Simulation summary

HSE06 on r2SCAN geometries predicts that cubic germanium [Fd-3m, No. 227] (one-dimensional strain normal to (110), laterally clamped) (remark: on a coarse k-mesh that may miss the band edges) has a bandgap at the r2SCAN peak stress of 0.00 eV.
RPBE predicts that a Si3≡Si• dangling bond near the Si2N2O/Si(001) interface (1.0 Å into the Si from interface 2, total charge 0, reaction: Si• + HF → Si-F + H) (remark: one path at one site in one model; a route with other bond changes is lower; the released atom ends up bonded, not free; not checked against measurements) has an apparent activation energy relative to the separated neutral dangling bond and gas-phase HF of 1.80 eV.
r2SCAN-D4//ωB97X-D3(BJ) gives electron ionization of gaseous B(NH2)3 with neutral loss of B(NH2)2 to leave NH2⁺ and 2 free electrons (remark: not checked against measurements) a minimum energy thermochemically required for the reaction at 0 K of 16.09 eV.
DFT-PBEsol predicts that the band of the wag of SiH2 bonded to two Si (mixed with the bend of SiH bonded to Cl and two Si; one mode per cell) at the reacting site before the step Cl* + H* → HCl(g) (with both atoms from the first of two neighbouring top atoms that aren't dimerised (SiH-Cl and SiH-H); each site atom also has an outer H) on Si(001)-(2×1) surface terminated with hydrogen except at the reaction site (2.4 nm² supercell) (remark: not checked against measurements) has an out-of-plane IR intensity per cell of 0.0 km/mol.
DFT-HSE06 gives Ge on N's site in β-Si3N4 [P63/m] (charge -2, spin 1/2, on the N site with 3 Si at a mean 1.74 Å, about Cs symmetry, nucleus: Ge with 3 Si at 2.19 to 2.22 Å, part of the defect, 2.19 Å from the atom with the most spin) (remark: this charge is never the stable one) a ⁷³Ge quadrupolar coupling constant of 52.9 MHz, a quadrupolar asymmetry parameter η_Q of 0.60, a spin density integrated over the atom's Voronoi cell of 0.004 electrons, a N_s↑ − N_s↓ in the atom's PAW sphere of -0.001 electrons, a net p-electron spin within the atom's projector augmented-wave sphere of -0.003 electrons and a d contribution to the site's PAW-sphere spin magnetisation of 0.002 electrons.
r2SCAN+rVV10 predicts that an antiparallel bilayer of WS2 on MoS2 with its upper layer shifted 7/12 of the cell's long diagonal from AbA AcA stacking (sites lettered from the bottom, anions in capitals, strained to a common lattice, AbA BaB is at 1/3) (remark: not checked against measurements) has an energy relative to AbA BaB stacking of 20.26 meV per unit cell, a vertical distance between the nearest atomic planes of adjacent layers of 3.238 Å and an out-of-plane potential difference (top minus bottom, in vacuum) of 28.1 mV.
rev-vdW-DF2 with HSE06 band edges predicts that Ge(Hf) in triclinic HZO [P-1, No. 2] (atomically ordered alloy, each species in equilibrium with its pure elemental phase) (remark: not checked against measurements) has a defect formation energy at mid-gap of 6.81 eV and a favoured charge state with the Fermi energy at the middle of the band gap of 0.00 e.
HSE06 on r2SCAN+rVV10 geometries predicts that a free-standing (110) slab of monoclinic (P21/c) ZrO2 with 8 cation layers (2 N substituted for 3 O, 1× per 39 Å² surface cell on each side) (remark: not checked against measurements) has a surface energy σ (mean of both faces, relative to the crystal and free NH3 and H2O at 0 K) of 3.2 J/m2, an E_rel w.r.t. bulk monoclinic P21/c, NH3(g) and H2O(g) at 0 K of 972.3 meV per cation, a reaction energy per 3 O replaced by 2 N in the bare film, consuming NH3 and releasing H2O (negative if favorable) of 4.481 eV, an abs(E_vac(top face) − E_vac(bottom face)) of 0.01 eV and an ionisation energy minus that of the adsorbate-free film (taken from the bulk valence band edge, mean of both sides) of -0.24 eV.
DFT-r2SCAN predicts that an O atom (bonded to 1 In, 1 Ga and 2 Zn; 3.06 Å from the defect) at interstitial H (charge +1; as a hydroxyl; nearest metals In at 2.6 Å, Zn at 2.6 Å, In at 2.6 Å, Ga at 2.7 Å and Zn at 2.9 Å) in a-InGaZnO4 (cooling rate 3 K/ps) (remark: not checked against measurements; a learned potential made the glass; includes a lasting rearrangement of the glass; without the cell's charged background, about 0.2 eV higher per unit of positive charge; with the core hole its sign may differ) has an initial-state O 1s binding energy relative to the average for oxygen in the defect-free film of 0.23 eV and an initial-state O 1s core-level binding energy shift relative to the same atom in the defect-free structure of 0.08 eV.
LAK on r2SCAN geometries gives an O atom (bonded to 4 In at 2.08 to 2.53 Å) in amorphous indium gallium zinc oxide with an atomic ratio of In:Ga:Zn = 5:1:3 (pristine structure from quench run 2) (remark: such values missed their lab check; a learned potential made the glass; the sign means little, as η is near 1) a NQCC C_Q for ¹⁷O of 2.75 MHz.
rev-vdW-DF2 gives cleavage of iodine from surface-bound SiCl3I, with SiCl3 and I both staying adsorbed, on CoSi2(111) terminated by silicon a silicon-iodine distance in the activated complex (bond being broken) of 2.78 Å, an absolute value of the transition-state imaginary frequency, frozen slab of 83 cm^-1, a Bader charge on the adsorbate in the transition state (net) of -0.14 e and a ΔE_ZPE‡ for the forward reaction of -0.02 eV.
B3LYP-D4/C-PCM gives Zr(OH)3–OSi(OH)3 in aqueous solution (starting structure, before any attack on the bond at the dash) a Zr-O bond distance (bond to the leaving group) of 1.992 Å.
rev-vdW-DF2 predicts that C6H6 adsorbed on N/Ti-terminated TiN(100) has a d(C–C) in the adsorbate of 1.40 Å.
DFT-r2SCAN predicts that Bi at the Cu(111)/TaN(0001) coincidence interface with Ta-terminated WC-type TaN (most stable interstitial site, solute density one per 0.66 nm², cells matched 4:3 at the surfaces, in-plane twist 30°, TaN strains -0.6% and -0.6%) (remark: not checked against measurements; an idealized interface, with no sites tried inside the TaN) has a segregation energy ΔE_seg from a bulk Cu substitutional site (negative if bound) of 1.33 eV.
r2SCAN+rVV10 predicts that a surface O atom (bonded to 2 Si; 2.9 Å below the surface's top heavy atom; one of 8 alike) of (101) face of alpha-cristobalite SiO2 carrying 4.9 hydroxyls per square nanometre as single silanols has a smallest bonded O–Si distance of 1.62 Å and a distance from O to its farthest bonded Si neighbor of 1.63 Å.
transition-state theory on r2SCAN+rVV10 gives the reaction [C8H17S]* + Ru(tmm)(CO)3 → [C8H17S]Ru(tmm)(CO)2* + CO (Ru(tmm)(CO)3 = tricarbonyl(trimethylenemethane)ruthenium) at a full inhibitor layer of 1-octanethiol (bound by OctSH → C8H17S* + ½ H2; 6.1 per nm²), less one molecule per cell, on clean (111) surface of copper (1.48 nm² supercell, gas pressure 10 Pa) (remark: not checked against measurements; a structure isn't fully relaxed; from a constrained structure, not a true saddle; other bonds change too; the final products' energy is unknown; with estimated vibrations) a log10(net TOF / s⁻¹) at 150 °C, without competing reactions of -32.2, a log10(net TOF / s⁻¹) at 250 °C, without competing reactions of -26.2 and a log10(net TOF / s⁻¹) at 350 °C, without competing reactions of -22.1.
DFT (LDA) predicts that wurtzite GaN containing 16.7 at.% yttrium relative to total cations ((0001) film, -1% epitaxial strain, one Ga40Y8N48 SQS supercell) (remark: not checked against measurements) has a static dielectric constant perpendicular to c at fixed strain of 10.67 and a static relative permittivity ε_r along c at constant strain of 12.43.
ωB97M-V/SMD//B3LYP-D4 predicts that the second transition state in the aqueous cleavage of the Si-O bond of Si(OH)3-OSiH3 (a cluster model of SiO2) by HF (6 further explicit waters, etchant at 1 mol/L, associative path; at this point: H transfer) has a Wiberg bond order between the central Si and the leaving O of 0.41, a central Si atomic charge (IAO) of 1.91 e and an intrinsic atomic orbital (IAO) charge of the departing oxygen of -0.90 e.
RPBE//r2SCAN+rVV10 gives the removal of one surface atom as Al(g) on initially bare Al(110), after adsorbing 1.1 S per nm² (0.90 nm² cell) (remark: not checked against measurements; an upper bound) a ΔE_rem (minimum over sites found, any ligands supplied by the surface) of 3.50 eV.
ωB97X-D3(BJ) gives gaseous MoO(OH)2⁻ (doublet, anion of: dihydroxooxomolybdenum) a shortest central atom–ligand distance d(Mo–O) of 1.690 Å, a center-to-ligand d_max(Mo–O) of 1.961 Å, a minimum bond angle θ(O–Mo–O) of 118 degrees and a widest O–Mo–O angle of 121 degrees.
DFT-PBEsol gives the band of the up-and-down vibration of H bonded to three W (mixed with the in-plane vibration of H bonded to three W; one mode per cell) at the reacting site before the step Cl* + H* → HCl (earlier: HCl dissociates at a bond to H) on pristine W(110) slab (1.1 nm² supercell) (remark: not checked against measurements) an out-of-plane IR intensity per cell of 0.0 km/mol.
harmonic transition-state theory on r2SCAN+rVV10//rev-vdW-DF2 predicts that the elementary step CH3CH* → CH2CH* + H* at the Al/Rh-terminated (110) surface of RhAl (remark: the same calculation in rev-vdW-DF2 missed its lab check on barriers) has a log₁₀ of the forward rate constant k_f (s⁻¹) at 200 °C of 9.4, a log₁₀ of the forward rate constant k_f (s⁻¹) at 300 °C of 10.0, a log₁₀ of the forward rate constant k_f (s⁻¹) at 400 °C of 10.4 and a log10 k_b (s⁻¹ per site, unit coverages) at 300 °C of 5.4.
DFT-PBEsol gives vacancy-compensated Tb-doped Hf0.5Zr0.5O2 (monoclinic, P21/c) with 12.5% Tb on cation sites and 3.12% vacancies on O sites (zero external stress, random alloy modelled by one Hf14Zr14Tb4O62 SQS) an ε_r^S (static, mean) of 19.2, a lowest principal clamped static permittivity ε^S of 16.5, an intermediate principal value of the clamped static dielectric tensor of 19.7 and a highest principal static relative permittivity at constant strain of 21.5.
RPBE ΔSCF on r2SCAN+rVV10 geometries gives a Cl atom (bonded to 3 Mo of the surface; one of 2 alike) of reacted BCl3 (split into BCl (on Mo) and 2 × Cl (on Mo)) on pristine molybdenum (110) substrate (coverage 0.89 × 10¹⁴ cm⁻²) (remark: not checked against measurements; other products may be lower) a Cl 2p3/2 binding energy shift relative to Cl bonded to B in gas-phase BCl3 (work function of the adsorbate-free surface added) of -2.93 eV.